DFT results

compound  system  functional  remark  transition level above valence band of diamond (0/-1) [eV]  transition level below conduction band of diamond (0/-1) [eV]  transition level above valence band of amorphous SiO2 (0/-1) [eV]  transition level below conduction band of amorphous SiO2 (0/-1) [eV]
unsaturated three-coordinated C with three C back-bonds close to the interface of SiO$_{2}$ on diamond(111)  0.9 Å into the diamond from interface 1  HSE  one site in one model; this method failed its lab check on Si and SiC  3.19  2.11  6.84  0.63